Calculated properties

According to PET-OMat-S (machine-learned potential), Cu₅Li₃ [P3m1, no. 156] has an elastic constant C44 of 16.48 GPa.
At the PBE level, InAlAsSb [R3m] shows a density of 4.736 g/cm³, a mean distance to the nearest neighbour of 2.644 Å, a lattice constant a of 4.361 Å, a lattice constant c of 21.61 Å and a mean distance from the As site to its 4 nearest neighbours of 2.627 Å.
According to PET-OMat-S (machine-learned potential), an ultrathin sheet of Cl₆LuY (strained +1.5% along both in-plane axes) (remark: without LO-TO splitting) has a highest zone-center phonon of 273 cm-1.
According to PBE, F₈PdPt [C2, no. 5] (-0.5% [100] uniaxial strain) has a longest distance from Pt to its first shell of neighbours of 2.041 Å and a mean transverse strain of 0.216 %.
At the CHGNet 0.3.0 (machine-learned potential) level, AlAs₂In₃P₂ [Cm, no. 8] ((100) in-plane biaxial strain of +4.5%) shows a volume of 27 Å³/atom.
According to PBEsol, ClHNa₂ [R3̄m, no. 166] ((0001) in-plane biaxial strain of -2.4%) has a volume of 18 Å³/atom.
According to LAK, brookite TiO2 [Pbca] (-0.5% biaxial strain in the (001) plane) has an electron effective mass of 1.50 m_e. When unstrained TiO2 (anatase, I41/amd) is measured, the electron mass is 1 m_e (smallest effective mass, slightly oxygen-deficient).
At the PBEsol level, CdGeH₂O₄ [Pm, no. 6] (-3% biaxial strain in (001), no Poisson relaxation) shows a mean distance to the nearest neighbour of 1.397 Å, a shortest distance from H to its first shell of neighbours of 1.133 Å and a longest distance from H to its first shell of neighbours of 1.187 Å.